First-principles data

crystal; method; remark; log10 of the stability constant at 25 °C
[Ga(H₂O)₆]³⁺(aq) + I⁻(aq) ⇌ [GaI(H₂O)₅]²⁺(aq) + H₂O; ωB97M-V/SMD//B3LYP-D4 with 12 explicit outer waters plus a DLPNO-CCSD(T) correction found without them; "the same calculation in ωB97M-V/SMD missed its lab check; the method's mean absolute error on like measurements is 2.3 log units"; -4.8